Compound  Space group  Case  Method  Remark  Result
Al₂GaIn₂N₅  R3m, No. 160  +2% [11̄00] uniaxial strain, lateral dimensions fixed  SevenNet-0 (machine-learned potential)  -  energy relative to the unstrained cell 4.398 meV/atom; uniaxial stress, positive in tension 5.356 GPa
AsS₂Sb₂  C2/m, No. 12  at p = 2 GPa  r2SCAN+D3(BJ)  without LO-TO splitting  top optical phonon 333 cm⁻¹